With PBE, we obtain for Mg2Zn2Sn3GeO12 (R3) an energy of mixing from MgZnSn2O6 and MgZnGe2O6 in the R3 structure of 14.52 meV/atom.
Calculations on MgZnSnGeO6 (R3) with PBE yield an energy of mixing from MgZnSn2O6 and MgZnGe2O6 in the R3 structure of 14.61 meV/atom.